Computed values

Calculations on YLaSb2Te2 (space group P4mm) with r2SCAN+rVV10 yield an electric field gradient Vzz at the Sb site of -44.49 10²¹ V/m², a ηQ(Sb) of 0.01 and a max ν_NQR(¹²¹Sb) of 175.2 MHz.
With r2SCAN, we obtain for SrCs2SiS4 (space group P2_1/c) a cell volume per atom of 30 Å^3/atom.
Calculations on the (010) surface of CaGdTiTaO7 (space group Imma) with r2SCAN yield a γ_surf of 1.5 J/m^2.
Calculations on RhVO4 (space group P43) (gap: HSE06, wavelength: 365, period: 100, width: 30, height: 150) with r2SCAN with the gap of HSE06, with independent particles yield a Re(ñ) of the film at 365 nm of 3.31 and an extinction coefficient κ of the film at a wavelength of 365 nm of 1.77.